Calculated properties

## Tb₄Zr₂N₅(021) surface [C2/m]
r2SCAN results
γ_surf: 1.69 J m-2

## BaRhPdBi₂(010) surface [P2₁/m]
r2SCAN+rVV10 results
γ_surf: 0.87 J m-2

## Ru₃SeS₅ [Pmn2₁]
HSE06 results
calculated VBM–CBM gap: 1.61 eV

## Na2Nb2MoO6 [C2221]
r2SCAN results
magnetic moment per atom: 0.00 μB/atom

## Mg₂Zr₇C₃N₆ [P3̄1m]
PBEsol results
formation energy: -1.42 eV/atom

## Sc₃Ta₂S₁₀ [C2/m]
r2SCAN+D4 results
modulus of rigidity: 20 GPa
Young modulus: 51 GPa

## antiperovskite Mn3SnN [Pm-3m]
r2SCAN results
atomic volume: 13.7 Å³ per atom

## CsRbSe2 [Pmc21]
G₀W₀@r2SCAN results
calculated Eg^G₀W₀: 3.13 eV

## BaLaH₃O [P2₁/m]
r2SCAN+rVV10 results
modulus of rigidity: 26 GPa
Young modulus: 67 GPa

## KLi3TiO4 [P-1]
r2SCAN+rVV10 results
formation energy: -2.57 eV/atom

## Mn2CoAs3 [P-3m1]
r2SCAN results
bulk modulus B0: 90 GPa

## SrCa₂WO₆ [R3]
HSE06 results
formation energy: -2.83 eV/atom

## Cd₄Ta₃SbO₁₄(022̄1) surface [R3̄m]
r2SCAN results
remark: may be polar
γ_surf: 1.64 J m-2

## LiH₂AsO₄ [C2/m]
r2SCAN+D4 results
magnetic moment per atom: 0.00 μB/atom

## SrCa₂Ni₃Ir₃(201) surface [P2], spin-unpolarized
r2SCAN results
γ_surf: 1.46 J m-2

## RbNb₂O₄ [Amm2], face: (1 0 0), rich: Rb
r2SCAN results
minimum surface energy among (100) terminations at the Rb-rich end of the chemical potential range: 0.41 J m-2
WF of the (100) termination with the lowest surface energy at the Rb-rich chemical potential limit: 1.38 eV

## Ti4VN5 [P63/mmc]
r2SCAN results
maximum atomic magnetic moment μ_max: 0.80 μ_B
saturation magnetisation μ_0M_s: 0.00 T
absolute spin polarisation at the Fermi level: 0.00 %
min(E_non-FM) − EFM: -18 meV per magnetic atom

## RbLi₂Bi [Pmmn]
r2SCAN+rVV10 results
calculated VBM–CBM gap: 0.67 eV

## Ba₃TiO₅(101) surface [P4/ncc]
r2SCAN results
E_vac − E_VBM: 4.18 eV

## Sr₇O(AsO₄)₄ [R3̄m]
r2SCAN results
atomic volume: 15.8 Å³ per atom

## NbCuAlSi [Pmmm]
r2SCAN results
atomic volume: 14.1 Å³ per atom

## Hf₃ZrAsN₄Te [P3m1]
r2SCAN results
modulus of rigidity: 63 GPa
Young modulus: 165 GPa

## NaMoSe₂ [P1̄], spin-unpolarized
HSE06+D3 results
formation energy: -0.86 eV/atom

## Ca₃Pd₃(BO₃)₄ [I4̄3d]
r2SCAN+rVV10 results
bulk modulus B0: 76 GPa

## ThCo₃ [R3̄m]
r2SCAN results
atomic volume: 15.2 Å³ per atom

## Zr₈O₂N₇(0001) surface [R3̄m]
r2SCAN results
γ_surf: 0.10 J m-2

## Hf₆O₁₁(CO₃) [P1̄]
r2SCAN results
surface energy weighted by Wulff facet area fractions: 0.76 J m-2
area fraction of the dominant facet family in the Wulff shape: 61 %
Wulff shape flatness: 2.93
elongation of the equilibrium crystal shape: 1.17
sphericity (Wulff construction): 0.70
energy of formation for a particle 5 nanometres in size: -3.314 eV/atom

## Sr₁₀V₆O₂₅ [P6̄]
r2SCAN+rVV10 results
atomic volume: 15.7 Å³ per atom

## Sn7Ge3O20 [Cmmm]
HSE06 results
calculated direct gap Eg^dir: 2.99 eV
calculated fundamental gap including spin–orbit effects: 2.99 eV
crystallographic density Dx: 6.79 g/cc
E_hull (compound itself excluded from the hull): 29 meV per atom

## TlIn(BO3)2 [R-3]
r2SCAN results
r2SCAN high-frequency relative permittivity: 3.89

## SiC [P-3m1]
r2SCAN+rVV10 results
bulk modulus B0: 225 GPa
experiment: SiC (phase not stated): bulk modulus = 220 GPa (approximate)

## NaCr₄Ru(CO)₂₀(C₂HNF₂)₃(CN)F₂ [P1]
r2SCAN+rVV10 results
maximum atomic magnetic moment μ_max: 2.25 μ_B
saturation magnetisation μ_0M_s: 0.05 T